crystal  space group  method  reflectance (λ = 450 nm) [%]  reflectance (λ = 550 nm) [%]  reflectance (λ = 633 nm) [%]  reflectance (λ = 650 nm) [%]
LaMn$_{3}$Ge$_{2}$  P6$_{3}$/mmc, #194  r²SCAN  36  45  42  43
LaCuZn  P$\bar{6}$2m, #189  r²SCAN  59  59  62  62
LaCoNi2  R3m  r²SCAN  54  56  57  58
Ti$_{4}$NiPd  P4/mmm, #123  r²SCAN  53  59  60  61